First-principles data

HSE06-D3(BJ)//r2SCAN+rVV10 run on OH-terminated amorphous SiO2 (4.1 OH nm⁻²), (cyclopentadienyl)tris(dimethylamido)hafnium adsorbed on a full inhibitor layer of trimethoxy(phenyl)silane (bound by SiPh(OMe)3 + H* → SiC8H11O2* + CH4O; 2.1 per nm²), less one molecule per cell,, lateral cell area: 1.45 nm² (remark: not checked against measurements; one patch of a glass that a learned potential made; the reference layer relaxed to a lower form; the slab has a lower form) finished: energy change on adsorption of the intact molecule (negative if bound) = -1.21 eV
optB88-vdW//r2SCAN+rVV10 run on (0001) surface of wurtzite CoO bearing 5.7 bridging OH groups per square nanometre, representing cobalt native oxide, MoCl5 adsorbed on a full inhibitor layer of acetic acid (bound by AcOH + OH* → C2H3O2* + H2O; 5.7 per nm²), less one molecule per cell,, lateral cell area: 1.40 nm² (remark: not checked against measurements; it binds more strongly between the inhibitors; this method nearly closes the oxide's gap) finished: energy change on adsorption of the intact molecule (negative if bound) = -1.51 eV